* bare hexagonal La2O3(0001), Si atom (in Cl4Si2; bonded to 2 Cl and Si, and to O of the surface; one of 2 alike) of reacted Si2Cl6 (split into Cl4Si2 (on La and O) and 2 × Cl (on La)), coverage 0.83 per nm²: PBEsol ΔSCF on r²SCAN+rVV10 geometries (remark: not checked against measurements; other products may be lower; a little less sure, as it converged slowly) core-level Si 2p3/2 binding-energy shift (relative to Si bonded to 3 Cl and Si in gaseous Si2Cl6) -2.49 eV
* hydroxylated monoclinic HfO2(-111), with 2.3 terminal OH and 2.3 bridging OH per nm², Si atom (bonded to 3 H, and to O of the surface) of intact adsorbed SiH3Cl, coverage 0.76 per nm²: HSE06 ΔSCF on r²SCAN+rVV10 geometries (remark: not checked against measurements; partly dissociated, with a bond stretched by over 18%; at best metastable, as a reacted form is lower) core-level Si 2p3/2 binding-energy shift (relative to Si bonded to 3 H and Cl in gaseous SiH3Cl) -1.74 eV
* bare Ti(0001) surface, Si atom (in C3H7Si; bonded to 3 C, and to 4 Ti of the surface) of reacted SiMe3Cl (split into C3H7Si (on Ti), 2 × H (on Ti) and Cl (on Ti)), coverage 0.84 per nm²: PBEsol ΔSCF on r²SCAN+rVV10 geometries (remark: not checked against measurements; other products may be lower) core-level Si 2p3/2 binding-energy shift (relative to Si bonded to 3 C and Cl in gaseous SiMe3Cl, after adding the adsorbate-free surface's work function) -2.32 eV
* (111)-oriented TiN with one NH on every N site of the next growth layer, Si atom (in C4H12NSi; bonded to 2 H and N, and to N of the surface) of the adsorbed product of the step N-H* + SiH2(NEt2)2 → N-SiH2(NEt2)* + HNEt2, coverage 1.08 per nm²: PBEsol ΔSCF on r²SCAN+rVV10 geometries (remark: not checked against measurements; an idealized termination; the product may have lower forms; the hole is probably overscreened in this small cell) core-level Si 2p3/2 binding-energy shift (relative to Si bonded to 2 H and 2 N in gaseous SiH2(NEt2)2, after adding the adsorbate-free surface's work function) -2.43 eV